Computed values

[HSE06@PBE] H2KNa in P4/mmm, shear strain of +1.5% between the [110] and [001] directions: theoretical band gap E_g = 3.46 eV
[r2SCAN meta-GGA] MoNTi in P2_1/c: DOS near E_F (about ±0.4 eV) = 0.617 states/eV per atom
[DFT-LDA] B2FePd3 in Fmm2, in the unit cell of FeNi3B2: magnetization M = 0.19 μ_B/atom
[r2SCAN meta-GGA] N2TaW in P4/mmm (remark: doubtful): average Fermi velocity = 6.682 10⁵ m/s